| Formula | Symmetry | System | Functional | Result |
|---|---|---|---|---|
| MgCd2S3 | Imm2 | - | r2SCAN meta-GGA | ΔHf -1.08 eV/atom |
| rhombohedral AlGaO3 | R-3 | (0001) surface plane, film thickness 8.9 Å | DFT-LDA | electron affinity χ 3.46 eV |